We ran r2SCAN+rVV10 on a neutral titanium vacancy defect in titanium triselenide (P2<sub>1</sub>/m) (Ti-rich) (remark: ends as Se on Ti's site beside a vacancy of Se) and found that its energy of formation is 5.18 eV. When a neutral zinc vacancy defect in Zn<sub>7</sub>CaO<sub>8</sub> (P3m1) (site 3d at 0.5 0.5 1.0, Zn-rich) is calculated with r²SCAN, the energy of formation is 5.82 eV. We ran r²SCAN on a neutral carbon vacancy defect in cadmium carbodiimide (R-3m) (C-rich) and found that its energy of formation is 2.98 eV. We ran r²SCAN on a neutral zirconium vacancy defect in ordered Hf<sub>0.5</sub>Zr<sub>0.5</sub>O<sub>2</sub> (P2<sub>1</sub>) (Zr-rich) and found that its energy of formation is 15.59 eV. When a neutral tellurium vacancy defect in In<sub>2</sub>Cu<sub>2</sub>Te<sub>3</sub>S (C2) (site 2a at 0 0.76 0, Te-rich) is calculated with r2SCAN+rVV10, the energy of formation is 2.01 eV. When a neutral gallium vacancy defect in GaAuCa (Pnma) (Ga-rich) is calculated with r²SCAN, the energy of formation is 1.27 eV. We ran r²SCAN on a neutral oxygen vacancy defect in orthorhombic antiperovskite Ca<sub>3</sub>GeO (Pnma) (O-rich) and found that its energy of formation is 7.29 eV. When a neutral titanium vacancy defect in W<sub>3</sub>Ti (Fm-3m) (Ti-rich) is calculated with r²SCAN, the energy of formation is 3.76 eV.